Simulation summary

monoclinic zirconium dioxide, F dopant on an O site (FO), O site with CN = 3, q = +1, defect conc. 1E20/cm3, excl. free-carrier scattering | HSE06 (partly with r2SCAN force constants) + T-matrix and Boltzmann transport (remark: the same calculation in r2SCAN missed its lab check on dopants that give free carriers; the defect's scattering is probably a little low; the host's anharmonic force constants fit less well than usual) | mean phonon-defect scattering rate from the force-constant change alone (1.5 THz): 0.15 ns⁻¹ | mean phonon-defect scattering rate from the force-constant change alone (2 THz): 0.49 ns⁻¹ | mean phonon-defect scattering rate from the force-constant change alone (3 THz): 3.3 ns⁻¹ | mean phonon-defect scattering rate from the force-constant change alone (4 THz): 15 ns⁻¹ | mean phonon-defect scattering rate from the force-constant change alone (6 THz): 43 ns⁻¹ | mean phonon-defect scattering rate from the force-constant change alone (8 THz): 46 ns⁻¹
4H-silicon carbide, Se dopant on a C site (SeC), 4H, hexagonal carbon site, +2 charge state, defect density 1e20 cm⁻³, electron-phonon scattering neglected | PBEsol (partly with r2SCAN force constants) + T-matrix and Boltzmann transport (remark: the same calculation in r2SCAN missed its lab check on dopants that give free carriers; the defect's scattering is probably a little low) | mean phonon-defect scattering rate from the force-constant change alone (2 THz): 0.070 ns⁻¹ | mean phonon-defect scattering rate from the force-constant change alone (3 THz): 0.37 ns⁻¹ | mean phonon-defect scattering rate from the force-constant change alone (4 THz): 1.3 ns⁻¹ | mean phonon-defect scattering rate from the force-constant change alone (6 THz): 13 ns⁻¹ | mean phonon-defect scattering rate from the force-constant change alone (8 THz): 120 ns⁻¹ | mean phonon-defect scattering rate from the force-constant change alone (12 THz): 56 ns⁻¹
B4 zinc oxide, Nb dopant on a Zn site (NbZn), [defect] = 1×10²⁰ cm⁻³, q = +3, ignoring scattering from mobile carriers | PBEsol (partly with r2SCAN force constants) + T-matrix and Boltzmann transport (remark: the same calculation in r2SCAN missed its lab check on dopants that give free carriers; the defect's scattering is probably a little low; the change in the bonds probably reaches beyond the atoms calculated) | mean phonon-defect scattering rate from the force-constant change alone (1.5 THz): 13 ns⁻¹ | mean phonon-defect scattering rate from the force-constant change alone (2 THz): 51 ns⁻¹ | mean phonon-defect scattering rate from the force-constant change alone (3 THz): 100 ns⁻¹ | mean phonon-defect scattering rate from the force-constant change alone (4 THz): 94 ns⁻¹
diamond cubic Si [Fd-3m], I on Si's site, charge +1, no free-carrier scattering, 1e20 defects/cm³ | HSE06 (partly with r2SCAN force constants) + T-matrix and Boltzmann transport (remark: the same calculation in r2SCAN missed its lab check on dopants that give free carriers; rough, as its electronic state depends on the k-points) | mean phonon-defect scattering rate from the force-constant change alone (1 THz): 0.43 ns⁻¹ | mean phonon-defect scattering rate from the force-constant change alone (1.5 THz): 2.5 ns⁻¹ | mean phonon-defect scattering rate from the force-constant change alone (2 THz): 10 ns⁻¹ | mean phonon-defect scattering rate from the force-constant change alone (3 THz): 240 ns⁻¹ | mean phonon-defect scattering rate from the force-constant change alone (4 THz): 160 ns⁻¹ | mean phonon-defect scattering rate from the force-constant change alone (6 THz): 140 ns⁻¹
beta-Ga2O3 [C2/m], B on Ga's site, tetrahedral Ga site, neutral, B relaxed off the site, 1e20 defects/cm³ | HSE06 (partly with r2SCAN force constants) + T-matrix and Boltzmann transport (remark: the same calculation in r2SCAN missed its lab check; the longest shear waves are probably too slow) | mean phonon-defect scattering rate from the force-constant change alone (1 THz): 0.37 ns⁻¹
zinc-blende Ge0.5Si0.5 [F-43m, #216], Nb dopant on a Si site (NbSi), ordered structure, charge state -1, 2 unpaired electrons, free-carrier scattering neglected, defect concentration 1 × 10²⁰ cm⁻³ | PBEsol (partly with r2SCAN force constants) + T-matrix and Boltzmann transport (remark: the same calculation in r2SCAN missed its lab check on dopants that give free carriers; leaves out scattering by the defect's spin or reorientation; from a small supercell, whose images affect the defect strongly; the real, disordered material conducts heat much less well) | mean phonon-defect scattering rate from the force-constant change alone (0.5 THz): 0.055 ns⁻¹ | mean phonon-defect scattering rate from the force-constant change alone (1 THz): 1.0 ns⁻¹ | mean phonon-defect scattering rate from the force-constant change alone (1.5 THz): 8.6 ns⁻¹ | mean phonon-defect scattering rate from the force-constant change alone (2 THz): 180 ns⁻¹ | mean phonon-defect scattering rate from the force-constant change alone (3 THz): 97 ns⁻¹ | mean phonon-defect scattering rate from the force-constant change alone (4 THz): 81 ns⁻¹
carbon (C) [Fd-3m, #227], substitutional In impurity (InC), 1 × 10^20 defects per cm^3, each with charge +1 and 2 unpaired electrons, no phonon scattering by free carriers | r2SCAN + T-matrix and Boltzmann transport (remark: this method missed its lab check on dopants that give free carriers; leaves out scattering by the defect's spin or reorientation; rough, as its spin state depends on the k-points) | mean phonon-defect scattering rate from the force-constant change alone (4 THz): 1.8 ns⁻¹ | mean phonon-defect scattering rate from the force-constant change alone (6 THz): 11 ns⁻¹ | mean phonon-defect scattering rate from the force-constant change alone (8 THz): 51 ns⁻¹ | mean phonon-defect scattering rate from the force-constant change alone (12 THz): 320 ns⁻¹ | mean phonon-defect scattering rate from the force-constant change alone (16 THz): 250 ns⁻¹ | mean phonon-defect scattering rate from the force-constant change alone (24 THz): 130 ns⁻¹
MgO [Fm-3m], interstitial Ni, neutral, 1e20 defects/cm³ | PBEsol (partly with r2SCAN force constants) + T-matrix and Boltzmann transport (remark: the same calculation in r2SCAN missed its lab check; rough, as an atom is too loosely held to be harmonic) | mean phonon-defect scattering rate from the force-constant change alone (2 THz): 510 ns⁻¹ | mean phonon-defect scattering rate from the force-constant change alone (3 THz): 220 ns⁻¹ | mean phonon-defect scattering rate from the force-constant change alone (4 THz): 200 ns⁻¹ | mean phonon-defect scattering rate from the force-constant change alone (6 THz): 190 ns⁻¹ | mean phonon-defect scattering rate from the force-constant change alone (8 THz): 200 ns⁻¹ | mean phonon-defect scattering rate from the force-constant change alone (12 THz): 270 ns⁻¹
cubic BAs [F-43m], F on As's site, charge -1, 1 unpaired electron, F relaxed off the site, no free-carrier scattering, 1e20 defects/cm³ | PBEsol (partly with r2SCAN force constants) + T-matrix and Boltzmann transport (remark: the same calculation in r2SCAN missed its lab check on dopants that give free carriers; leaves out scattering by the defect's spin or reorientation) | mean phonon-defect scattering rate from the force-constant change alone (1.5 THz): 3.5 ns⁻¹ | mean phonon-defect scattering rate from the force-constant change alone (2 THz): 260 ns⁻¹ | mean phonon-defect scattering rate from the force-constant change alone (3 THz): 64 ns⁻¹ | mean phonon-defect scattering rate from the force-constant change alone (4 THz): 100 ns⁻¹ | mean phonon-defect scattering rate from the force-constant change alone (6 THz): 84 ns⁻¹ | mean phonon-defect scattering rate from the force-constant change alone (8 THz): 70 ns⁻¹
zinc-blende gallium arsenide [F-43m, #216], Ag dopant on a Ga site (AgGa), [defect] = 1×10²⁰ cm⁻³, q = -2, ignoring scattering from mobile carriers | HSE06 (partly with r2SCAN force constants) + T-matrix and Boltzmann transport (remark: the same calculation in r2SCAN missed its lab check on dopants that give free carriers; the defect's scattering is probably a little low) | mean phonon-defect scattering rate from the force-constant change alone (0.5 THz): 0.028 ns⁻¹ | mean phonon-defect scattering rate from the force-constant change alone (1 THz): 0.62 ns⁻¹ | mean phonon-defect scattering rate from the force-constant change alone (1.5 THz): 13 ns⁻¹ | mean phonon-defect scattering rate from the force-constant change alone (2 THz): 86 ns⁻¹ | mean phonon-defect scattering rate from the force-constant change alone (3 THz): 55 ns⁻¹ | mean phonon-defect scattering rate from the force-constant change alone (4 THz): 2.1 ns⁻¹
alpha-Al2O3 [R-3c], Hf on Al's site, charge +1, no free-carrier scattering, 1e20 defects/cm³ | HSE06 (partly with r2SCAN force constants) + T-matrix and Boltzmann transport (remark: the same calculation in r2SCAN missed its lab check on dopants that give free carriers; the defect's scattering is probably a little low) | mean phonon-defect scattering rate from the force-constant change alone (2 THz): 0.31 ns⁻¹ | mean phonon-defect scattering rate from the force-constant change alone (3 THz): 1.7 ns⁻¹ | mean phonon-defect scattering rate from the force-constant change alone (4 THz): 6.4 ns⁻¹ | mean phonon-defect scattering rate from the force-constant change alone (6 THz): 74 ns⁻¹ | mean phonon-defect scattering rate from the force-constant change alone (8 THz): 110 ns⁻¹ | mean phonon-defect scattering rate from the force-constant change alone (12 THz): 120 ns⁻¹